Calculated properties

With PBE, we obtain for ordered NiGe$_{0.25}$Si$_{0.75}$ in Pm, no. 6 a formation energy of -0.45 eV/atom.

With PBE, we obtain for Sn3Si5Ge8 in Pmm2 a formation energy of 0.07 eV/atom.

Calculations on ordered Ta$_{0.5}$Nb$_{0.5}$Ru in P4/mmm, no. 123 with r2SCAN yield a formation energy of -0.31 eV/atom.

Calculations on MgMn4O8 in F-43m with LDA (remark: doubtful: it includes the strain energy of another functional's geometry) yield a formation energy of -2.11 eV/atom.